First-principles data

Within DFT-r2SCAN, a random solid solution of Sc3InN0.5C0.5 [Pm-3m] is found to have an enthalpy of formation of -1.05 eV per atom.
The (100) surface of Ga3AlSb4 [P-43m] (ending in half a plane of Ga over 2 Sb) was studied in r2SCAN+rVV10, where its perpendicular relaxation of the outermost gallium atoms away from the slab's central plane equals -1.33 Å.
N on O's site in Bi3Al5O12 [Ia-3d] was studied in r2SCAN with HSE06 band edges (remark: further charges may be stable), where its emission FWHM at 300 K for electron capture in charge state 0 equals 0.59 eV.
Within r2SCAN+rVV10, a random alloy of PbTe0.886S0.114 [Fm-3m] is found to have a mean nearest-neighbour Pb–Te distance of 3.24 Å and a mean nearest-neighbour Pb–S distance of 3.07 Å.
Within DFT-r2SCAN, the NiLaPN (100) surface [P4/nmm] (NiLaPN termination above NiLaPN) is found to have an electron work function of 2.96 eV.
Within r2SCAN with HSE06 band edges, Zr vacancy in perovskite CaZrS3 [Pnma] is found to have a ZPL energy for electron capture by the +2 charge state of 1.16 eV and a relaxation energy for electron capture in charge state +2 of 1.23 eV.
V_Mg in MgSiAsP [Cc] was studied in DFT-HSE06 (remark: further charges may be stable), where its (-2/-1) CTL above the VBM equals 0.96 eV and its (-2/-1) CTL below the CBM equals 0.91 eV.
Within r2SCAN with HSE06 band edges, N on O's site in Y3InO6 [R-3] (site 18f at 0.03 0.21 0.4, in the growth that favours it most) is found to have a formation energy with the Fermi level at midgap of 3.05 eV.
Within DFT-r2SCAN, a random solid solution of (Y0.104Lu0.896)2O3 [Ia-3] is found to have an enthalpy of formation of -3.86 eV per atom.
Sr_Hf-C_O in monoclinic HfO2 was studied in DFT-HSE06, where its metastable (+2/+3) CTL above the VBM equals 1.89 eV, its metastable (+2/+3) CTL below the CBM equals 3.80 eV, its metastable (-1/0) CTL above the VBM equals 3.21 eV and its metastable (-1/0) CTL below the CBM equals 2.48 eV.
Within PBE0, Be_B-B_N in h-BN (remark: B_N–Be_B(+3) may not be converged; B_N–Be_B(+1) may not be converged) is found to have a (+1/+3) CTL above the VBM of 1.59 eV.
Within r2SCAN with HSE06 band edges, Sc_Si in 3C-SiC (growth conditions most conducive to defect formation) (remark: further charges may be stable) is found to have a formation energy at the VBM for charge state 0 of 3.79 eV and a formation energy at the VBM for charge state -1 of 4.48 eV.
Within r2SCAN with HSE06 band edges, Cl_O in GaVO4 (gallium vanadium oxide) [C2/m] (4i position, fractional coordinates 0.14, 0, 1.0) (remark: further charges may be stable) is found to have a no. of unpaired electrons for defect charge +1 of 0.00 and a no. of unpaired electrons for defect charge 0 of 1.
Within r2SCAN+rVV10 with HSE06 band edges, O_As in ordered InAs0.75P0.25 [Pmm2] (2g site at (0, 0.25, 0.75), under growth conditions most favorable to the defect) is found to have a formation energy at the VBM for charge state +1 of 1.21 eV and a formation energy at the VBM for charge state 0 of 1.84 eV.
Within DFT-r2SCAN, V_O⁰ in 6H-Ru2InBa3O9 (6h site at (0.51, 0.02, 0.25), O-rich conditions) is found to have a formation energy E_f of 3.60 eV.
Within DFT-HSE06, Si_N-Hf_Si in beta-Si3N4 (remark: Hf_Si–Si_N(+3) may not be converged) is found to have a (+1/+3) CTL above the VBM of 1.62 eV and a (+1/+3) CTL below the CBM of 4.15 eV.
Within DFT-HSE06, V_Ga-S_O in beta-Ga2O3 [C2/m] (remark: S_O–v_Ga(+3) can rearrange into a lower defect; S_O–v_Ga can rearrange into a lower defect) is found to have a magnetic moment (q = +3) of 0 μB.
F_S in β-HgS [F-43m] was studied in DFT-HSE06, where its (0/+1) CTL above the VBM equals 0.39 eV and its (0/+1) CTL below the CBM equals 0.00 eV.
P in dilute solid solution in V5Ge3 (vanadium germanide) [I4/mcm] was studied in DFT-r2SCAN (remark: it replaces Ge), where its dissolution enthalpy under solute-saturated conditions equals 0.20 eV and its ΔV on adding the solute equals -4.8 Å³ per solute atom.
Within r2SCAN with HSE06 band edges, N on O's site in SnGe3O8 [Immm] (site 4j at 0.5 0 0.31) is found to have a no. of unpaired electrons for defect charge 0 of 1 and a no. of unpaired electrons for defect charge -1 of 0.00.
the intermetallic ScZrCo2Al (101) surface [Imm2] (half a layer of Al termination above Zr and, on the other side, half a layer of Al termination above Sc) was studied in DFT-r2SCAN, where its averaged surface energy E_surf equals 2.07 J/m² and its average of the principal surface stresses (mean of both faces, tension positive) equals 2.0 N/m.
Within r2SCAN+rVV10, a (110) slab of CuN3 (copper nitride) [I4_1/amd] (N termination above CuN) is found to have a computed E_gap at the surface of 1.08 eV.
The (0001) surface of CuCoO3 [R-3] (ending in Cu over 3 O) was studied in r2SCAN+U, where its perpendicular relaxation of the outermost copper atoms away from the slab's central plane equals -0.51 Å.
Within DFT-r2SCAN, the intermetallic CaMg4Ag (001) surface [Pmma] (Ca termination above 2 Mg) is found to have a tensile surface stress τ averaged over in-plane directions of 0.3 N/m.
Within r2SCAN with HSE06 band edges, La_Ba in Ba2TmNbO6 (barium thulium niobium oxide) [Fm-3m] (remark: further charges may be stable) is found to have a no. of unpaired electrons for defect charge +1 of 0.00 and a no. of unpaired electrons for defect charge 0 of 1.
Within r2SCAN+rVV10, Be4P6S18 [C2/m] is found to have an interlayer spacing in the crystal of 6.35 Å and a shortest interlayer contact distance d_min of 3.56 Å.
The (100) surface of MgV6O15 [Cm] (ending in half a plane of O over O and Mg) was studied in DFT-r2SCAN, where its electron work function equals 5.60 eV.
Within DFT-r2SCAN, the (211) surface of Zr2Fe [I4/mcm] (ending in Fe over Zr) is found to have an electron work function of 3.80 eV.
V_Y in α-TiY2O5 (multiplicity 4, Wyckoff letter c, fractional position 0.14, 0.25, 0.56) was studied in r2SCAN with HSE06 band edges, where its no. of unpaired electrons for defect charge -2 equals 1 and its no. of unpaired electrons for defect charge -3 equals 0.00.
Ge migration by the interstitial mechanism in SrTiO3 [I4/mcm] (tetragonal, charge +4) was studied in DFT-r2SCAN, where its migration barrier for 3D percolation equals 0.86 eV.
Cl_O in CH10AlFN2O6P2 [Cmcm] (8g position (0.17, 0.61, 0.25), host decomposition products as atomic reservoirs) was studied in r2SCAN+rVV10 with HSE06 band edges, where its formation energy at the VBM for charge state +1 equals -2.04 eV, its formation energy at the VBM for charge state 0 equals 2.51 eV and its formation energy at the VBM for charge state -1 equals 6.73 eV.
Within DFT-r2SCAN, a random solid solution of (Zn0.75Mg0.25)2PN3 [Cmc2_1] is found to have an E_mix of 0.3 meV per atom, a solid-solution interaction parameter W of 0.006 eV per shared site, a density ρ of 4.81 g/cc and an excess volume relative to Vegard's law of 0.0 %.